Compound; Symmetry; System; Theory; Strain normal to the (001) plane [%]
Fe; I4/mmm; -1% biaxial strain in the (001) plane; GGA-PBE; 0.790
D023 ZrAl3; I4/mmm; +1.5% biaxial strain in the (001) plane; r²SCAN; -0.657
YSc2InN4; P4mm; -1.5% biaxial strain in the (001) plane; GGA-PBEsol; 1.456
anatase-type ZrO2; -; biaxially strained by +1.5% in the (001) plane; GGA-PBEsol; -1.865
cristobalite-type BPO4; #82; biaxially strained by -2% in the (001) plane; GGA-PBE; 1.115
romarchite (SnO); -; biaxially strained by -2.25% in the (001) plane; PBE+D3(BJ); 1.327
Al2Ir; #123; biaxially strained by +2% in the (001) plane; GGA-PBE; -0.748
Ruddlesden–Popper Ta2SrLi2O7; #139; biaxially strained by -1.2% in the (001) plane; GGA-PBE; 1.475
TiNbO4; I-4m2; +3.6% biaxial strain in the (001) plane; GGA-PBE; -4.617
chalcopyrite CuGaSe2; I-42d; +1.5% biaxial strain in the (001) plane; LDA; -1.863
Ga4Cu3Ba; #123; biaxially strained by +1.5% in the (001) plane; GGA-PBE; -1.329
CoScLiH5; #129; biaxially strained by +1.5% in the (001) plane; GGA-PBE; -0.619